Calculated properties

HSE06 gives Si on Hf's site next to Si on Hf's site in monoclinic HfO2 [P21/c] (charge -1, spin 1/2, about C1 symmetry) (remark: this charge is never the stable one) a combined contribution of all hafnium atoms to the net spin magnetisation of 0.03 electrons, a combined contribution of all oxygen atoms to the net spin magnetisation of 0.36 electrons and a combined contribution of all silicon atoms to the net spin magnetisation of 0.61 electrons.